According to the study of a defect (r2SCAN+rVV10, against HSE06's band edges), a P_i center in Sr2Bi2Se5 in P-3m1, #164 has a mid-gap defect formation energy in the most favourable chemical-potential limit of 1.73 eV and an interstitial formation energy at mid-gap (elemental reference) of 1.73 eV. According to the study of a defect (r2SCAN, against HSE06's band edges, with one trapped carrier's self-interaction removed), a Zn_Si center in α-silicon nitride has a mid-gap defect formation energy in the most favourable chemical-potential limit of 1.95 eV.